Calculated properties

(110) Co<sub>2</sub>HfGa surface (space group Fm-3m); r²SCAN; DFT-r2SCAN adsorption energy of atomic hydrogen -0.95 eV; energy of adsorption of CH<sub>3</sub> (r²SCAN meta-GGA) 0.18 eV; r2SCAN adsorption energy of H relative to that of CH<sub>3</sub> -1.13 eV
Hg<sub>2</sub>CdO<sub>2</sub>(SO<sub>4</sub>) (space group P-1), (001) surface plane; band alignment (HSE06, as a correction to r2SCAN+rVV10); band-edge margin for hydrogen production at pH 7 with the HSE06 hybrid functional -0.10 eV; depth of the valence band edge below the water oxidation level at pH 7 with the HSE06 hybrid functional 1.94 eV; min(HER margin, OER margin) at pH = 7 (HSE06, most stable surface) -0.10 eV
BaTiN2 (space group P2_1/c); the study of doping limits (r2SCAN, against HSE06's band edges); n-type pinning energy below the CBM -0.91 eV
cation-ordered rock-salt trilithium niobate; HSE; calculated band gap 5.51 eV
Ba2Bi2O5 (space group P21/c); the study of doping limits (r2SCAN, against HSE06's band edges); n-type pinning energy below the CBM 0.25 eV; lowest Fermi level attainable by p-type doping, referenced to the VBM 0.85 eV
ZnIn2GeN4 (space group I-42m); HSE; calculated smallest direct band-gap energy E<sub>g</sub>,dir 1.52 eV
zinc aluminum telluride (ZnAl<sub>2</sub>Te<sub>4</sub>) (space group I-4); HSE; calculated band gap 2.47 eV
(11-20) LuRu<sub>3</sub>B<sub>2</sub> surface (space group P6/mmm); r²SCAN; surface energy 2.27 J/m^2
MgPt<sub>3</sub>O<sub>6</sub> (space group Cmmm); r²SCAN; enthalpy of formation -1.13 eV atom⁻¹
(010) Tb<sub>2</sub>Ni<sub>2</sub>In surface (space group Cmmm), non-spin-polarized; r²SCAN; work function Φ 4.29 eV
La<sub>2</sub>AlGe<sub>2</sub> (space group Immm); r2SCAN+rVV10; calculated band gap 0.00 eV
tristrontium aluminate (Sr<sub>3</sub>Al<sub>2</sub>O<sub>6</sub>) (space group I4/mmm); r2SCAN (on a learned potential's structures, which DFT didn't relax again where its forces were small, with any size correction from that potential's own relaxations) (remark: here with no correction for the supercell's size); 3D percolation barrier for interstitial H migration 1.342 eV